First-principles data

| Formula | Case | Functional | Remark | +3/+2 CTL referenced to the VBM of amorphous InGaZn4O7 [eV] |
|---|---|---|---|---|
| near-interface N_O in an a-Al2O3/a-InGaZn4O7 stack | 0.0 Å deep in the a-Al2O3 layer measured from interface 1, bonded to 2 Al and 2 Zn | HISS | one site in one model; includes a wider rearrangement of the stack; the same calculation in HSE06 missed its lab check | 1.05 |